compound, symmetry, case, method, result
RbIBr2 (rubidium dibromoiodide), R-3m, on the lattice of CsIBr2, PBEsol, lowest zone-centre optic mode frequency (negative when imaginary) 27.55 cm-1; mean clamped-ion dielectric constant 3.751; mean long-wavelength refractive index 1.937; birefringence (n_e − n_o) 0.619
AuF6Fe, R-3, -, r2SCAN, lowest zone-centre optic mode frequency (negative when imaginary) 115.0 cm-1